Computed values

crystal & space group & system & method & result & experimental value \\
\hline
In2SnPb & I-4m2 & +2% uniaxial strain along [010] & DFT (PBEsol) & minimum optical phonon frequency ω$_{min}$ at the Γ point (imaginary modes negative) 59.03 1/cm & - \\
TiSnPtSe6 & P312 & at 6 GPa & rVV10 & calculated band gap E$_{g}$ 0.00 eV & - \\
ZrTeH$_{2}$ & R$\bar{3}$m, #166 & - & r2SCAN+rVV10 & minimum optical phonon frequency ω$_{min}$ at the Γ point (imaginary modes negative) 45.28 1/cm & - \\
ScZr$_{2}$MgN & P4/mmm, #123 & - & SG4 & heat of formation -0.82 eV/atom & - \\
MnRuNiAl & F-43m & +2.25% uniaxial strain along [001], other dimensions held & WC & total magnetic moment per atom 0.99 Bohr magnetons per atom & - \\
B$_{4}$Al$_{3}$NP$_{6}$ & R3m, #160 & - & SevenNet-0 (machine-learned potential) & heat of formation -0.37 eV/atom & - \\
Gd3ScC & Pm-3m & on the lattice of Gd3ScO & DFT (PBEsol) & mean nearest-neighbour (NN) spacing 2.613 Å; average distance from the C site to its 6 nearest neighbors 2.413 Å & - \\
Cr2Tl & I4/mmm & - & HSE06 hybrid DFT & minimum optical phonon frequency ω$_{min}$ at the Γ point (imaginary modes negative) 128.9 1/cm & - \\
InAlP$_{2}$ & I$\bar{4}$2d, #122 & +3% biaxial (001) strain at constant perpendicular cell length & PET-OMat-S (machine-learned potential) & minimum optical phonon frequency ω$_{min}$ at the Γ point (imaginary modes negative) 86.17 1/cm & - \\
Pb$_{2}$AlNbO$_{6}$ & Pmm2, #25 & - & HSE06 hybrid DFT & heat of formation -2.15 eV/atom & - \\
Mg$_{2}$Nb$_{2}$Zr & I4/mmm, #139 & - & DFT (PBEsol) & mean density of states in a window of roughly ±0.2 eV centred on E$_{F}$ 0.897 states/eV per atom; elastic modulus C$_{11}$ 161.6 GPa; elastic modulus C$_{12}$ 68.74 GPa; elastic modulus C$_{13}$ 48.94 GPa; elastic modulus C$_{33}$ 151.8 GPa; elastic modulus C$_{44}$ 38.83 GPa & - \\
ZnHg$_{2}$SSe$_{2}$ & Cmc2$_{1}$, #36 & - & r2SCAN meta-GGA & minimum optical phonon frequency ω$_{min}$ at the Γ point (imaginary modes negative) 22.94 1/cm; directionally averaged lattice thermal conductivity κ$_{L}$ at room temperature 0.741 W/mK; direction-averaged lattice contribution to the thermal conductivity at room temperature with every element isotopically pure 0.744 W/mK & - \\
LiCuSc2Te4 & I-42m & - & HSE12 & incompressibility 35 GPa & - \\
CoAs2 & P21/c & - & v2-sregTM & calculated E$_{g}$ (direct) 0.225 eV & band gap = 0.35 eV (thermal gap, approximate) \\
FeNbO4 & F222 & - & r2SCAN+rVV10 & heat of formation -2.39 eV/atom & - \\
VW2CN2 & Amm2 & - & PET-OMAD-S (machine-learned potential) & mean atomic volume 9.6 Å3/atom & - \\